{"formula": "ZrBeP", "sg": "P6₃/mmc", "xc": "PBEsol", "full-QHA α_V/3 at room temperature (PBEsol) [×10⁻⁶ K⁻¹]": 10.8, "fraction of the positive contribution to thermal expansion canceled by modes with negative Grüneisen parameters at room temperature (PBEsol) [%]": 0.0}
{"formula": "Ca3Ag3Sb2P", "sg": "P-62m", "xc": "PBEsol, fully quasi-harmonic", "full-QHA α_V/3 at room temperature (PBEsol) [×10⁻⁶ K⁻¹]": 21.7}
{"formula": "Lu₂NiBeB₈", "sg": "Amm2", "xc": "PBEsol", "full-QHA α_V/3 at room temperature (PBEsol) [×10⁻⁶ K⁻¹]": 7.9, "PBEsol thermal expansion mode cancellation ratio −α_neg/α_pos at room temperature [%]": 0.0}
{"formula": "PaBO₄", "sg": "I4₁/amd", "xc": "PBEsol, fully quasi-harmonic", "full-QHA α_V/3 at room temperature (PBEsol) [×10⁻⁶ K⁻¹]": 4.9}
{"formula": "ZnHf(BO₃)₂", "sg": "R3̄", "xc": "PBEsol, fully quasi-harmonic", "full-QHA α_V/3 at room temperature (PBEsol) [×10⁻⁶ K⁻¹]": 7.4}
{"formula": "Th₅SiBi₃", "sg": "P6₃/mcm", "xc": "PBEsol", "full-QHA α_V/3 at room temperature (PBEsol) [×10⁻⁶ K⁻¹]": 10.0, "PBEsol thermal expansion mode cancellation ratio −α_neg/α_pos at room temperature [%]": 0.0, "mismatch of mean α_L(300–1000 K) with 8 × 10⁻⁶ K⁻¹ (DFT-PBEsol) [×10⁻⁶ K⁻¹]": 1.7}
{"formula": "ThAu2Al2", "sg": "I4/mmm", "xc": "PBEsol", "full-QHA α_V/3 at room temperature (PBEsol) [×10⁻⁶ K⁻¹]": 10.6, "fraction of the positive contribution to thermal expansion canceled by modes with negative Grüneisen parameters at room temperature (PBEsol) [%]": 0.0}
{"formula": "YSi", "sg": "Pnma", "xc": "PBEsol", "full-QHA α_V/3 at room temperature (PBEsol) [×10⁻⁶ K⁻¹]": 8.4, "PBEsol thermal expansion mode cancellation ratio −α_neg/α_pos at room temperature [%]": 2}
{"formula": "L10 MgIn", "xc": "PBEsol, fully quasi-harmonic", "full-QHA α_V/3 at room temperature (PBEsol) [×10⁻⁶ K⁻¹]": 31.0}
{"formula": "ZnPdPt₂O₆", "sg": "Cmmm", "xc": "PBEsol, fully quasi-harmonic", "full-QHA α_V/3 at room temperature (PBEsol) [×10⁻⁶ K⁻¹]": 6.3}
{"formula": "ScNbSnB₂", "sg": "P3m1", "xc": "PBEsol", "full-QHA α_V/3 at room temperature (PBEsol) [×10⁻⁶ K⁻¹]": 7.4, "PBEsol thermal expansion mode cancellation ratio −α_neg/α_pos at room temperature [%]": 0.0}
{"formula": "Er₂Pd₆B", "sg": "Fm3̄m", "xc": "PBEsol", "full-QHA α_V/3 at room temperature (PBEsol) [×10⁻⁶ K⁻¹]": 11.0, "PBEsol thermal expansion mode cancellation ratio −α_neg/α_pos at room temperature [%]": 0.0}
{"formula": "SnP₃", "sg": "R3̄m", "xc": "PBEsol", "full-QHA α_V/3 at room temperature (PBEsol) [×10⁻⁶ K⁻¹]": 11.8, "PBEsol thermal expansion mode cancellation ratio −α_neg/α_pos at room temperature [%]": 5}
{"formula": "orthorhombic Ag₃Sn", "xc": "PBEsol", "full-QHA α_V/3 at room temperature (PBEsol) [×10⁻⁶ K⁻¹]": 24.4, "fraction of the positive contribution to thermal expansion canceled by modes with negative Grüneisen parameters at room temperature (PBEsol) [%]": 0.0, "experiment": "linear thermal expansion coefficient 21 10⁻⁶/K (298 to 333 K)"}
{"formula": "LuYCo₄", "sg": "F4̄3m", "xc": "PBEsol", "full-QHA α_V/3 at room temperature (PBEsol) [×10⁻⁶ K⁻¹]": 12.1, "PBEsol thermal expansion mode cancellation ratio −α_neg/α_pos at room temperature [%]": 0.0}
{"formula": "Lu₅NiPb₃", "sg": "P6₃/mcm", "xc": "PBEsol", "full-QHA α_V/3 at room temperature (PBEsol) [×10⁻⁶ K⁻¹]": 14.3, "PBEsol thermal expansion mode cancellation ratio −α_neg/α_pos at room temperature [%]": 0.0, "mismatch in average coefficient of linear thermal expansion (CLTE) at room temperature against a reference of 21 × 10⁻⁶/K (PBEsol) [×10⁻⁶ K⁻¹]": 7.7}